DFT results

Calculations on CaZnSi in P63/mmc with DFT-r2SCAN yield a lattice constant a of 4.196 Å and a lattice constant c of 8.282 Å.